Simulation summary

compound & space group & case & theory & result \\
\hline
Mg2PBr & R3m & - & PBE+D3(BJ) & lowest optical phonon at the zone centre (negative if imaginary) 55.75 cm⁻¹ \\
In4AlAsSb4 & R-3m & - & PET-OMAD-S (machine-learned potential) & bulk modulus 55 GPa \\
GeSiO4 & C2 & biaxially strained by +2.4% in the (001) plane & DFT (PBEsol) & longest distance from Ge to its first shell of neighbours 1.745 Å; strain normal to the (001) plane -0.470 % \\
TiBiFe2O6 & R3 & -1% biaxial strain in the (0001) plane & DFT (PBEsol) & strain normal to the (0001) plane 1.317 % \\